Computed values

ordered Hf0.75Zr0.25O2 [I-42m]; DFT (PBE); crystallographic density Dx 9.133 g/cm3; mean nearest-neighbor separation 2.071 Å; cell parameter a 5.103 Å; lattice parameter c 10.54 Å; mean bond length at the Hf site for 4-fold coordination 2.070 Å; mean bond length at the Zr site for 4-fold coordination 2.075 Å
PtNiTi2Si2 [P-4m2]; DFT (PBE); crystallographic density Dx 7.111 g/cm3; mean nearest-neighbor separation 2.450 Å; mean bond length at the Ni site for 8-fold coordination 2.441 Å; mean bond length at the Pt site for 8-fold coordination 2.535 Å
ordered Hf0.5Ti0.5O2 [I-4m2]; DFT (LDA); crystallographic density Dx 6.535 g/cm3; mean nearest-neighbor separation 1.963 Å; mean bond length at the Hf site for 6-fold coordination 2.039 Å; vs expt.: Hf0.5Ti0.5O2 (Pbcn): density = 7.21 g/cm³
ZnTl3 [Imm2]; DFT (PBEsol); crystallographic density Dx 10.88 g/cm3; mean nearest-neighbor separation 2.922 Å; cell parameter a 3.468 Å; b lattice parameter 9.427 Å; lattice parameter c 6.335 Å; mean bond length at the Tl site for 12-fold coordination 3.414 Å
Ag3NaLi4S4 [P-43m]; DFT (PBE); crystallographic density Dx 3.768 g/cm3; mean nearest-neighbor separation 2.607 Å; cell parameter a 6.050 Å; mean bond length at the Ag site for 4-fold coordination 2.608 Å; mean bond length at the Na site for 4-fold coordination 2.657 Å
ordered Al0.75Ga0.25As [P-43m]; DFT (PBEsol); crystallographic density Dx 4.087 g/cm3; mean nearest-neighbor separation 2.458 Å; cell parameter a 5.677 Å; mean bond length at the As site for 4-fold coordination 2.458 Å
ordered BiIn0.5Ga0.5O3 [R3]; DFT (PBE); crystallographic density Dx 8.127 g/cm3; mean nearest-neighbor separation 2.127 Å; cell parameter a 5.731 Å; lattice parameter c 15.05 Å; mean bond length at the In site for 6-fold coordination 2.256 Å; mean bond length at the Ga site for 6-fold coordination 2.075 Å
ordered In0.75Ga0.25Se0.75S0.25 [Pm]; PBE+D3(BJ); crystallographic density Dx 5.203 g/cm3; mean nearest-neighbor separation 2.542 Å; cell parameter a 6.813 Å; b lattice parameter 3.927 Å; lattice parameter c 8.467 Å; conventional-cell β 105.7 degrees